oxygen interstitial close to the amorphous SiO₂/amorphous InGaZnO₄ interface, 2.9 Å into the amorphous InGaZnO4 from interface 2, bonded to 2 O + 1 Zn at charge +2, bonded to 1 In + 1 Si + 2 Zn at charge -2 by HISS (remark: one site in one model; a metastable level in HSE06; the glass itself may hold the carrier; its depth differs with its charge; the same calculation in HSE06 missed its lab check) -> ε(0/-1) − E_VBM, a-InGaZnO₄ 2.89 eV
an O vacancy near the interface of amorphous Al2O3 on amorphous InGaZnO4, 3.2 Å into the amorphous Al2O3 from interface 1, at a site bonded to 4 Al by DFT-r2SCAN (remark: one site in one model; one charge is only metastable; the defect moves or rebonds away from this site; a lower structure may be missing; the same calculation in HSE06 missed its lab check) -> ε(+2/0) − E_VBM, a-InGaZnO₄ 2.88 eV